Calculated properties

## Bi3Te2Se in P3m1, neutral Se vacancy (site 2 of 2), 36-atom cell, from the pure elements
LDA results
remark: doubtful: it includes the strain energy of another functional's geometry
defect formation energy: 2.16 eV

## orthorhombic H$_{4}$HfZr in No. 74, neutral vacant hydrogen site (next to 6 H, 3 Hf and 1 Zr), pure-element reservoirs, 24-atom supercell
SevenNet-0 (machine-learned potential) results
defect formation energy: 0.76 eV

## trigonal Pb$_{2}$Se$_{3}$Sn in No. 164, neutral vacant lead site, pure-element reservoirs, 24-atom supercell
PBEsol results
defect formation energy: 1.50 eV

## hcp copper, neutral interstitial nitrogen, pure-element reservoirs, 36-atom supercell
r²SCAN results
remark: doubtful
defect formation energy: 1.60 eV